First-principles data

Compound	Symmetry	Theory	Mean Cu–neighbor distance (6 nearest neighbors) [Å]
MgCd2CuO4 (magnesium cadmium copper oxide)	Cmmm, no. 65	DFT-r2SCAN	2.369
Y-Cu-Pd-Ga compound Y3CuPd3Ga4	Imm2, no. 44	DFT-r2SCAN	2.782